DFT-LDA run on PtHg2GaPb2 (R-3m), neutral Pt-on-Ga antisite defect, 24-atom cell, from the pure elements (remark: doubtful: it includes the strain energy of another functional's geometry) finished: defect formation energy = 0.23 eV
PET-MAD-S 1.6 (machine-learned potential) run on Ti2TaNbRu4 (R-3m), neutral Ru-on-Ta antisite defect, 32-atom cell, from the pure elements finished: defect formation energy = 1.28 eV
GGA-PBEsol run on Ti3MoSi2C6 (C2), neutral Si vacancy, 36-atom cell, from the pure elements finished: defect formation energy = 3.95 eV
DFT-LDA run on Nb2WMoS8 (Pmm2), neutral vacancy on the Nb sublattice (site 2 of 2), 24-atom cell, from the pure elements (remark: doubtful: it includes the strain energy of another functional's geometry) finished: defect formation energy = 5.98 eV
DFT-LDA run on cubic SrF2 (Fm-3m), neutral H interstitial, 24-atom cell, F-rich (remark: doubtful: it includes the strain energy of another functional's geometry) finished: defect formation energy = 2.23 eV
MACE-MPA-0 (machine-learned potential) run on fluorite-type CoSi2 (Fm-3m), neutral Si self-interstitial, 48-atom cell, Co-rich finished: defect formation energy = 3.55 eV
DFT-LDA run on CsRbSnCl6 (F-43m), neutral Cs-on-Rb antisite, 36-atom cell, from the pure elements finished: defect formation energy = -0.32 eV
WC run on In2CS (R3m), neutral vacancy on the S sublattice, 28-atom cell, from the pure elements (remark: doubtful: it includes the strain energy of another functional's geometry) finished: defect formation energy = 2.33 eV
MS2 run on Sr2SnS4 (Ama2), neutral vacancy on the S sublattice (3-fold site), 28-atom cell, from the pure elements (remark: doubtful: it includes the strain energy of another functional's geometry) finished: defect formation energy = 1.71 eV
SevenNet-0 (machine-learned potential) run on TaNbP2 (Imm2), neutral Nb-on-P antisite defect (next to 2 Nb and 4 Ta), 36-atom cell, from the pure elements finished: defect formation energy = 3.84 eV
GGA-PBEsol run on BaSrZrGeO6 (F-43m), neutral Sr-on-Ba antisite defect, 40-atom cell, from the pure elements finished: defect formation energy = -0.24 eV
GGA-PBE run on W2SSe3 (P3m1), neutral Se vacancy (site 2 of 3), 24-atom cell, from the pure elements (remark: doubtful: it includes the strain energy of another functional's geometry) finished: defect formation energy = 2.61 eV